PBE run on TiLi8O6 [R-3, No. 148] finished: calculated density = 2.617 g/cm³, ⟨dNN⟩ = 1.940 Å, lattice parameter a = 5.391 Å, c = 15.08 Å, mean bond length between the Ti site and its 6 nearest neighbours = 2.019 Å
PBE+D3(BJ) run on HfSeTe [P3m1, No. 156], 2 GPa finished: calculated density = 8.495 g/cm³, ⟨dNN⟩ = 2.717 Å, mean bond length between the Hf site and its 6 nearest neighbours = 2.753 Å
PBEsol run on PtHgF6 [R-3m, No. 166] (remark: doubtful) finished: calculated density = 6.933 g/cm³, lattice parameter a = 8.122 Å, mean bond length between the Hg site and its 12 nearest neighbours = 2.819 Å [measured: PtHgF6 (LiSbF6 type, R-3): density 7.55 g/cm³ (powder)]
r2SCAN run on eta2-AlCu [C2/m] finished: calculated density = 5.496 g/cm³, ⟨dNN⟩ = 2.449 Å, lattice parameter a = 11.97 Å, cell length b = 4.059 Å, c = 6.846 Å, β (conventional cell) = 124.7 ° [measured: density 5.31 g/cm³ (η)]